Task: estimate the HSE06 result for B on Te's site in free-standing monolayer 2H-MoTe2.
Answer: most stable charge with Fermi level in mid gap -1 e, highest stable charge 0.00 e and lowest stable charge -1 e

Q: What does rev-vdW-DF2 give for Br substitutional at the Se site of freestanding single-layer 2H-WSe$_{2}$?
A: The most stable charge with Fermi level in mid gap is 1 e.

Q: What does r²SCAN+rVV10 give for free-standing single layer of 2H-MoSe$_{2}$ with one Se atom removed?
A: The most stable charge with Fermi level in mid gap is 0.00 e.

Q: What does dielectric-dependent range-separated hybrid r²SCAN give for Nb substitutional at the Mo site of freestanding single-layer 2H-MoS$_{2}$?
A: The most stable charge with Fermi level in mid gap is -1 e, the highest stable charge is 1 e and the lowest stable charge is -1 e.

Q: What does r²SCAN+rVV10 give for Sb-for-B substitution in a suspended h-BN monolayer?
A: The most stable charge with Fermi level in mid gap is 0.00 e.